DFT results

zinc-blende ZnO (+1.12% [110]/[001] shear strain) was studied in PET-MAD-S 1.6 (machine-learned potential), where its strain energy per atom equals 0.358 meV/atom and its shearing stress equals 0.816 GPa. Gd2AgZn (P4/mmm, No. 123) (biaxial ε∥ = -2%, (001) plane) was studied in SevenNet-0 (machine-learned potential), where its strain energy per atom equals 3.643 meV/atom and its avg. in-plane stress (+ = tension) equals -1.214 GPa. Within GGA-PBEsol, SrCu6F8 (R-3, No. 148) (biaxial ε∥ = +1.5%, (0001) plane) is found to have a strain energy per atom of 0.836 meV/atom and an avg. in-plane stress (+ = tension) of 1.011 GPa. PdCoNiAuIn6 (Pm, No. 6) (biaxial ε∥ = +3%, (001) plane) was studied in GGA-PBEsol (remark: doubtful), where its strain energy per atom equals 17.56 meV/atom. delafossite LaCuO2 (R-3m) (+3% biaxial strain in the (11-20) plane, other dimensions held) was studied in PET-MAD-S 1.6+D3(BJ) (machine-learned potential), where its strain energy per atom equals 23.88 meV/atom and its avg. in-plane stress (+ = tension) equals 6.684 GPa. Within SevenNet-l3i5 (machine-learned potential), BiNbO4 (C2/c, No. 15) (biaxial ε∥ = +0.75%, (010) plane) is found to have a strain energy per atom of 1.067 meV/atom and an avg. in-plane stress (+ = tension) of 1.634 GPa. Within rVV10, W2S3Se (R3m) (-3.6% biaxial strain in the (0001) plane) is found to have a strain energy per atom of 42.74 meV/atom and an avg. in-plane stress (+ = tension) of -10.44 GPa. Within r²SCAN, Mg2Si (Fm-3m) (+2.4% uniaxial strain along [111]) is found to have a strain energy per atom of 4.273 meV/atom and a uniaxial stress (+ tensile, − compressive) of 2.649 GPa. Within MACE-MPA-0 (machine-learned potential), GaNbO4 (C2/m, No. 12) (biaxial ε∥ = +3%, (001) plane) is found to have a strain energy per atom of 19.29 meV/atom and an avg. in-plane stress (+ = tension) of 7.385 GPa. Within EAM (force field), TaCo2Al (Fm-3m, No. 225) (biaxial ε∥ = -2%, (110) plane) is found to have a strain energy per atom of 7.300 meV/atom and an avg. in-plane stress (+ = tension) of -4.553 GPa. Within EAM (force field), Ag4Al3 (I4mm) (-1.2% biaxial strain in the (001) plane) is found to have a strain energy per atom of 1.517 meV/atom and an avg. in-plane stress (+ = tension) of -1.233 GPa. Within r²SCAN, MgAl2O4 (R3m, No. 160) (uniaxial strain ∥ [11-20]: -2.4%) is found to have a strain energy per atom of 5.170 meV/atom and a uniaxial stress (+ tensile, − compressive) of -7.419 GPa. Within MACE-MPA-0 (machine-learned potential), B5N3As2 (Cm) (+2% biaxial strain in the (001) plane) is found to have a strain energy per atom of 6.880 meV/atom and an avg. in-plane stress (+ = tension) of 6.158 GPa. Within PET-OMat-S (machine-learned potential), Cd3S2Te (Cm, No. 8) (+4.5% (001) biaxial strain, out-of-plane dimension fixed) is found to have a strain energy per atom of 35.08 meV/atom and an avg. in-plane stress (+ = tension) of 3.825 GPa. Within GFN1-xTB (tight binding), GaAlPAs (P3m1) (+1.5% biaxial strain in the (0001) plane) is found to have a strain energy per atom of 4.318 meV/atom and an avg. in-plane stress (+ = tension) of 2.035 GPa. zircon-type LaVO4 (+2.25% (001) biaxial strain, out-of-plane dimension fixed) was studied in r²SCAN, where its strain energy per atom equals 9.520 meV/atom and its avg. in-plane stress (+ = tension) equals 4.468 GPa. Ba3HfMn2O9 (P-3m1, No. 164) (+1.5% [0001]/[11-20] shear strain) was studied in PET-OMat-S (machine-learned potential), where its strain energy per atom equals 0.856 meV/atom and its shearing stress equals 1.371 GPa. Within GGA-PBEsol, CdGa4As4Se (R3m, No. 160) (+3% strain along the [11-20] axis, no transverse cell relaxation) is found to have a strain energy per atom of 6.919 meV/atom and a uniaxial stress (+ tensile, − compressive) of 3.215 GPa. NbAs (I41md) (-2.25% uniaxial strain along [110]) was studied in rVV10, where its strain energy per atom equals 9.283 meV/atom and its uniaxial stress (+ tensile, − compressive) equals -7.074 GPa. Within PET-OMat-S (machine-learned potential), WTi2Mo2C5 (R3m) (-2.4% biaxial strain in the (0001) plane) is found to have a strain energy per atom of 18.02 meV/atom and an avg. in-plane stress (+ = tension) of -11.74 GPa. Al8N4AsP3 (Cm, No. 8) (uniaxial strain ∥ [010]: +0.75%) was studied in OFR2, where its strain energy per atom equals 0.705 meV/atom and its uniaxial stress (+ tensile, − compressive) equals 1.450 GPa. Within GGA-PBEsol, Mg6CuGa (Amm2, No. 38) (+1.5% [100]/[010] shear strain) is found to have a strain energy per atom of 0.212 meV/atom and a shearing stress of 0.325 GPa. MgCd2Zn2O5 (I-4m2, No. 119) (biaxial ε∥ = +1.6%, (001) plane) was studied in MACE-MPA-0 (machine-learned potential), where its strain energy per atom equals 1.665 meV/atom and its avg. in-plane stress (+ = tension) equals 1.162 GPa. Rb3CoH6 (Fm-3m, No. 225) (+2.4% (111) biaxial strain, out-of-plane dimension fixed) was studied in SevenNet-l3i5 (machine-learned potential), where its strain energy per atom equals 3.662 meV/atom and its avg. in-plane stress (+ = tension) equals 1.361 GPa. Within PET-OMat-S (machine-learned potential), CaPb2Te3 (Immm) (+1% uniaxial strain along [010], other dimensions held) is found to have a strain energy per atom of 0.985 meV/atom and a uniaxial stress (+ tensile, − compressive) of 0.886 GPa. Within PET-OMat-S (machine-learned potential), Hf3Rh2PdAl3 (P-62m) (-1% biaxial strain in the (0001) plane) is found to have a strain energy per atom of 1.012 meV/atom and an avg. in-plane stress (+ = tension) of -0.930 GPa. In3GaP4 (Amm2) (+0.75% biaxial strain in the (001) plane) was studied in PET-OMat-S (machine-learned potential), where its strain energy per atom equals 0.778 meV/atom and its avg. in-plane stress (+ = tension) equals 0.660 GPa. NbS (P-6m2, No. 187) (biaxial ε∥ = -1%, (10-10) plane) was studied in PET-MAD-S 1.6 (machine-learned potential), where its strain energy per atom equals 2.992 meV/atom and its avg. in-plane stress (+ = tension) equals -3.073 GPa. CsAgS3 (C2/c, No. 15) (+2% (001) biaxial strain, out-of-plane dimension fixed) was studied in PET-OMat-S (machine-learned potential), where its strain energy per atom equals 1.754 meV/atom and its avg. in-plane stress (+ = tension) equals 0.426 GPa. Within r²SCAN, V3Ta5 (P4/mmm, No. 123) (biaxial ε∥ = -1%, (001) plane) (remark: doubtful) is found to have a strain energy per atom of 2.763 meV/atom. SrLaAgSe3 (C2/m, No. 12) (biaxial ε∥ = +0.75%, (010) plane) was studied in PET-OMAD-S (machine-learned potential), where its strain energy per atom equals 0.564 meV/atom and its avg. in-plane stress (+ = tension) equals 0.432 GPa. Within PET-OMat-S (machine-learned potential), Fe5CoPd2Ni2 (P4/mmm, No. 123) (biaxial ε∥ = +1%, (001) plane) is found to have a strain energy per atom of 0.983 meV/atom and an avg. in-plane stress (+ = tension) of 1.320 GPa.